Computed values

crystal, space group, method, result
TlMnF6, P-1, r²SCAN+U, density 5.56 g/cm3; energy above the lowest-energy combination of other phases 24 meV per atom
GdZnBr5, P4/n, r²SCAN+rVV10, density 4.78 g/cm3; energy above the lowest-energy combination of other phases 51 meV per atom; cohesive energy of the solid 3.50 eV/atom